Computed values

AcNF in #12 was studied in r²SCAN, where its calculated min. direct gap equals 1.06 eV and its calculated energy gap including spin-orbit interaction equals 1.01 eV. Li4PbMnO6 in #5 was studied in HSE, where its calculated min. direct gap equals 4.10 eV and its calculated energy gap including spin-orbit interaction equals 3.90 eV. Within GW (G0W0 from r²SCAN), KMgP3O9 in P-6c2 is found to have a calculated min. direct gap of 9.15 eV, a Z factor at the valence band edge of 0.82 and a Z(CBM) of 0.88. Within HSE, ordered CdTe0.5S0.5 in #122 is found to have a calculated min. direct gap of 1.64 eV, a calculated energy gap including spin-orbit interaction of 1.50 eV and a calculated Eg^dir (with SOC) of 1.50 eV.